DFT results

- Ag2LuGaSe2Te2 (C2): hybrid DFT (HSE06) ⟨d_NN⟩ (Lu site, 4-fold coordination) 2.796 Å
- Li2Lu2STe3 (C2): DFT (r2SCAN) ⟨d_NN⟩ (Lu site, 4-fold coordination) 2.801 Å